Computed values

| compound | symmetry | system | method | remark | result | measured |
|---|---|---|---|---|---|---|
| KNO2 | Imm2 | - | MACE-MPA-0+D3(BJ) (machine-learned potential) | - | formation energy -1.18 eV/atom | KNO2 (orthorhombic): formation enthalpy = -369.82 kJ/mol (298.15 K) |
| zinc-blende indium(III) nitride | - | - | rev-vdW-DF2 | - | formation energy -0.01 eV/atom | InN (P63mc): formation enthalpy = -4.2 kcal/mol (298 K) |
| orthorhombic GeSiO4 | Cmmm | ε_biax = +3% in the (001) plane | PBEsol | without LO-TO splitting | highest zone-center phonon frequency 819 cm-1 | - |
| tetragonal strontium zirconium oxide Sr3Zr2O7 | I4/mmm | - | PBEsol | - | hole mass (harmonic mean over directions) 1.367 m_e | - |
| cubic RbGeI3 (rubidium germanium iodide) | Pm-3m | under 2 GPa pressure | GW (G0W0 from PBE) | - | calculated smallest direct gap 0.739 eV | - |
| monoclinic platinum nickel silicide PtNiSi2 | Pm | - | PBEsol | - | formation energy -0.66 eV/atom | - |
| Hf2V3In4 | P63/mcm | - | PBE | - | volume 19.8 Å³/atom | - |
| orthorhombic SnGeO4 | Cmmm | under 2.5 GPa pressure | HSE06@PBE | - | calculated band gap 2.95 eV | - |